crystal, space group, system, method, remark, result
Hf2GeN, P63/mmc, -, GGA-PBEsol, -, calculated band gap 0.00 eV
monoclinic Cu3Mn3O8, C2/m, neutral vacant oxygen site, r²SCAN, -, change of the net moment by a vacancy 2 μB
trigonal Cu4MnTe4, P-3m1, -, r²SCAN, the magnetic order is undecided, largest atomic moment 4.37 μB; magnetisation 0.00 T; size of the spin polarisation at Fermi level 0.00 %; lead of parallel spins over the best other order -2 meV per magnetic atom
monoclinic Ir3Si5, P2_1/c, ruthenium replacing iridium, "the study of a defect (r²SCAN, against HSE06's band edges)", -, "defect's formation energy in mid-gap, under the growth that favours it -0.10 eV"
monoclinic La24Ga7SbO48, Cm, -, GGA-PBEsol, -, net magnetic moment 0.00 μB/atom
alpha-MnMoO4-type CrVO4, C2/m, -, r²SCAN+U, -, energy of a vacancy of O in a face 3.41 eV
monoclinic BiScO3, C2/c, interstitial carbon atom, "the study of a defect (r²SCAN, against HSE06's band edges)", -, "defect's formation energy in mid-gap, under the growth that favours it 1.96 eV; interstitial's formation energy in mid-gap, from its element 1.15 eV"
orthorhombic V3C, Cmcm, (131) slab, r²SCAN, -, surface energy 3.05 J/m2